First-principles data

formula & symmetry & system & method & remark & highest Γ-point phonon frequency [cm^-1] \\
\hline
TaMoAuPt & Pmmm & on the lattice of TaMoRhPt & PET-OMat-S (machine-learned potential) & without LO-TO splitting & 210 \\
H4SnN2F2 & C2/m & - & rVV10 & without LO-TO splitting & 3374 \\